Simulation summary

CuGa<sub>3</sub>As<sub>2</sub>Te<sub>2</sub> (1 1 4) surface [P-4m2, no. 115], top layer CuGa<sub>3</sub>As<sub>2</sub>Te<sub>2</sub>, then CuGa<sub>3</sub>As<sub>2</sub>Te<sub>2</sub>, from the bulk band edges by r2SCAN+rVV10 => electron affinity 4.26 eV
Mg2TeS [P3m1], Te on S's site, in the growth that favours it most by r2SCAN+rVV10 with HSE06 band edges (remark: Its formation energy is below zero at every Fermi level, so either the crystal takes up this defect in bulk, or a competing phase that would limit it isn't listed) => formation energy with Fermi level in mid gap -0.35 eV
ErMg2 [P63/mmc], (0001) surface, ending in half a plane of Er over Mg and, on the other side, ending in half a plane of Er over 3 Mg by r2SCAN => mean surface energy 1.12 J/m², mean tensile surface stress averaged over directions 0.5 N/m
HfZrO<sub>4</sub> [Pc, no. 7], Sr-on-Hf substitution adjacent to a F-on-O substitution, alloy in an ordered configuration by r2SCAN (remark: the host may rearrange around F_O–Sr_Hf(+1)) => metastable transition level above valence band (+1/0) 0.24 eV